When AlMe2Cl adsorbed on α-quartz SiO2(0001) with 9.7 F per nm² (molecularly adsorbed at 0.70 per nm²) is calculated with r²SCAN+rVV10 (remark: at best metastable, as a reacted form is lower in r2SCAN+rVV10), the net Bader charge of the adsorbate is 0.05 e and the shift in the local vacuum level above the surface upon adsorption is 0.18 eV.
When H2O at the mono-H-terminated Ge(110) surface, one H per topmost Ge (molecularly adsorbed at 0.74 per nm²) is calculated with r²SCAN+rVV10, the net Bader charge of the adsorbate is -0.01 e and the shift in the local vacuum level above the surface upon adsorption is -0.01 eV.
When atomic H adsorbed on Si(111), with one CH3 on each top Si atom (θ = 0.87 nm⁻²) is calculated with r²SCAN+rVV10 (remark: the gap nearly closes, so it's sensitive to the cell and method; at best metastable, as a reacted form is lower in r2SCAN+rVV10; a bond of the surface opens; some Bader basins are ill defined), the net Bader charge of the adsorbate is -0.73 e.
When the CH3C(O)2CHC(CH2)O adsorbate on Ru(10-15) is calculated with rev-vdW-DF2, the net Bader charge of the adsorbate is -1.62 e, the ΔΦ upon adsorption (1 adsorbate per 1.35 nm²) is -0.25 eV and the highest-frequency harmonic mode of the adsorbate is 3089 cm^-1.
We ran r²SCAN+rVV10 on Sn(NMe2)4 adsorbed on chlorinated monoclinic HfO2(-111), with 2.3 terminal Cl and 6.9 bridging Cl per nm² (molecularly adsorbed at 0.76 per nm²) and found that its net Bader charge of the adsorbate is 0.04 e and its shift in the local vacuum level above the surface upon adsorption is -0.28 eV.
We ran rev-vdW-DF2 on H adatom on Mo(110) precovered with 7.1 SiCl per nm² (periodic surface cell of 1.12 square nanometres) and found that its net Bader charge of the adsorbate is -0.39 e, its Δφ on adsorption is -0.02 eV and its highest-frequency harmonic mode of the adsorbate is 1136 cm^-1.
We ran rev-vdW-DF2 on CH3CHCH on the Si-terminated (111) surface of NiSi2 and found that its net Bader charge of the adsorbate is -0.65 e, its ΔΦ upon adsorption (1 adsorbate per 1.15 nm²) is -0.39 eV and its highest-frequency harmonic mode of the adsorbate is 3026 cm^-1.
We ran r²SCAN+rVV10 on atomic F adsorbed on bare α-Al2O3(1-102) (θ = 0.82 nm⁻²) (remark: the gap nearly closes, so it's sensitive to the cell and method) and found that its net Bader charge of the adsorbate is -0.89 e, its shift in the local vacuum level above the surface upon adsorption is 0.61 eV and its adsorbate spin magnetic moment from Hirshfeld partitioning (absolute value) is 0.00 μ_B.
When BH3(ads) on clean Co(0001) (molecularly adsorbed at 1.19 per nm²) is calculated with r²SCAN+rVV10, the net Bader charge of the adsorbate is -0.46 e, the ΔΦ is -0.18 eV and the adsorbate spin magnetic moment from Hirshfeld partitioning (absolute value) is 0.00 μ_B.
We ran r²SCAN+rVV10 on atomic F adsorbed on bare monoclinic ZrO2(-111) (coverage 0.75 per nm²) and found that its net Bader charge of the adsorbate is -0.78 e, its shift in the local vacuum level above the surface upon adsorption is 0.13 eV and its adsorbate spin magnetic moment from Hirshfeld partitioning (absolute value) is 0.00 μ_B.
We ran rev-vdW-DF2 on cyclo[CH(SiI)CHCHCHCH](ads) on CoSi(100), Co/Si-terminated and found that its net Bader charge of the adsorbate is -0.55 e, its ΔΦ upon adsorption (1 adsorbate per 1.17 nm²) is -0.51 eV and its highest-frequency harmonic mode of the adsorbate is 3094 cm^-1.
When H2O2 adsorption on TiN(111) carrying a complete O overlayer in the positions of the next N plane (molecularly adsorbed at 1.08 per nm²) is calculated with r²SCAN+rVV10 (remark: an idealized termination; at best metastable, as a reacted form is lower in r2SCAN+rVV10), the net Bader charge of the adsorbate is 0.06 e and the ΔΦ is -0.31 eV.